| formula | case | functional | remark | result |
|---|---|---|---|---|
| O vacancy with added N near the amorphous HfO₂/amorphous InGa₃Zn₂O₈ interface | distance from interface 1 into the amorphous InGa₃Zn₂O₈: 1.4 Å | HSE06 | one site in one model | M_tot (spin) for charge state 0 1 Bohr magnetons; minimum bond length at the N atom (N–Ga bond), charge state 0 1.889 Å; IAO atomic charge of N for the defect in charge state 0 -0.65 e; Hirshfeld spin moment of the N atom carrying the most spin, charge state 0 0.77 Bohr magnetons |
| O vacancy with added N near the amorphous ZrO₂/amorphous SiO₂ interface | distance from interface 1 into the amorphous ZrO₂: 1.2 Å | HSE06 | one site in one model | M_tot (spin) for charge state -1 0.00 Bohr magnetons; minimum bond length at the N atom (N–Zr bond), charge state -1 2.012 Å; IAO atomic charge of N for the defect in charge state -1 -0.88 e |
| interstitial H near the interfaces of the Hf₀.₅Zr₀.₅O₂/SiO₂ stack on Si(001) | interface 1: SiO₂/top Si(001) face, depth into amorphous SiO₂: 1.3 Å, bonded neighbors: 1 Si (charge +1), 1 Si (charge -1) | HSE06 | one site in one model; its rebonding leaves an atom further out short of a bond | M_tot (spin) for charge state 0 1 Bohr magnetons; minimum bond length at the H atom (H–Si bond), charge state 0 1.477 Å; IAO atomic charge of H for the defect in charge state 0 -0.16 e; Hirshfeld spin moment of the Si atom carrying the most spin, charge state 0 0.48 Bohr magnetons |
| O vacancy with added Cl near the amorphous SiO₂/amorphous InGaZnO₄ interface | distance from interface 1 into the amorphous SiO₂: 5.6 Å | HSE06 | one site in one model | M_tot (spin) for charge state +1 0.00 Bohr magnetons; minimum bond length at the Cl atom (Cl–Si bond), charge state +1 2.005 Å; IAO atomic charge of Cl for the defect in charge state +1 -0.26 e |
| O on N's site beside O on N's site in free-standing monolayer h-BN | - | HSE06 | such sites, shapes and spins missed their lab check | net spin magnetic moment (q = +2) 0.0 Bohr magnetons; net spin magnetic moment (q = +1) 1 Bohr magnetons; net spin magnetic moment (q = 0) 0.0 Bohr magnetons; net spin magnetic moment (q = -1) 1 Bohr magnetons |
| P on Cl's site in free-standing monolayer BiOCl | - | HSE06 | the same atoms are lower as another defect; such sites, shapes and spins missed their lab check | net spin magnetic moment (q = +2) 0.0 Bohr magnetons; minimum P–O distance for defect charge +2 1.62 Å; net Bader charge of P in the +2 charge state 1.36 e; net spin magnetic moment (q = 0) 0.0 Bohr magnetons; minimum P–O distance for defect charge 0 1.77 Å; net Bader charge of P in the 0 charge state -0.01 e |
| Ga vacancy near the interface between HfO₂ and GaN(0001) | GaN (0001̄) N-face against HfO₂, interface 2, 4.2 Å into GaN, site bonded to 4 N | HSE06 | one site in one model; the defect moves or rebonds away from this site | M_tot (spin) for charge state +3 0.00 Bohr magnetons; d_min(N–N) across the vacancy, q = +3 1.12 Å |
| B_Si + H near the SiO₂/Si(001) interface (model 2) | 8.0 Å deep in Si, measured from interface 1 | HSE06 | one site in one model | M_tot (spin) for charge state 0 0.00 Bohr magnetons |
| Si₃N₄/GaN(11̄00) interface with a nearby nitrogen vacancy | 3.4 Å into the GaN from interface 2, site bonded to 4 Ga | HSE06 | one site in one model | M_tot (spin) for charge state -1 0.00 Bohr magnetons; d_min(Ga–Ga) across the vacancy, q = -1 2.66 Å |
| B on Si's site with added H near the interface of pseudomorphic Si0.75Ge0.25 on Si(001) | 0.7 Å deep in Si, measured from interface 1 | HSE06 | one site in one model; the passivant doesn't stay bonded at the defect | M_tot (spin) for charge state -1 1 Bohr magnetons; Hirshfeld spin moment of the H atom carrying the most spin, charge state -1 0.16 Bohr magnetons |
| nitrogen substituting for oxygen together with added hydrogen near the amorphous HfO₂/amorphous In₃GaZn₂O₈ interface | distance from interface 1 into the amorphous In₃GaZn₂O₈: 0.5 Å | HSE06 | one site in one model; the passivant doesn't stay bonded at the defect | M_tot (spin) for charge state +5 1 Bohr magnetons; Hirshfeld spin moment of the N atom carrying the most spin, charge state +5 0.60 Bohr magnetons |
| regular As-As bond with added H and F near the interface of Al2O3 on As-terminated In0.5Ga0.5As(001) | depth 1.2 Å in the In₀.₅Ga₀.₅As, upper As-terminated (001) face against Al₂O₃, interface 1 | HSE06 | one site in one model; the defect moves or rebonds away from this site | M_tot (spin) for charge state +2 0.00 Bohr magnetons |